Calculated properties

* Cs2Cd3Br8 (C2/m): r²SCAN+rVV10 ΔEf -1.34 eV per atom
* TlCuPSe3 (P21/c): r2SCAN meta-GGA ΔEf -0.32 eV per atom
* LaMg2Al2 (I4/mmm): r2SCAN meta-GGA ΔEf -0.30 eV per atom
* Cs2B12I12 (R-3): r²SCAN+rVV10 ΔEf -0.49 eV per atom
* Na5HfAs3 (P2_1/c): r2SCAN meta-GGA ΔEf -0.75 eV per atom
* La2RhZn16 (R3m): r2SCAN meta-GGA ΔEf -0.33 eV per atom
* BaNi4Sn12 (Im-3): r2SCAN meta-GGA ΔEf -0.18 eV per atom
* Sc3GeN (P4/mbm): r2SCAN meta-GGA ΔEf -1.30 eV per atom
* K2RuOs3O12 (C2): r2SCAN meta-GGA ΔEf -1.30 eV per atom
* Ti3VRu2 (P4/mmm): r2SCAN meta-GGA ΔEf -0.59 eV per atom
* Cs2Ce2USe6 (C2/m): r²SCAN+rVV10 ΔEf -1.88 eV per atom
* PdSeICl (P-1): r²SCAN+rVV10 ΔEf -0.39 eV per atom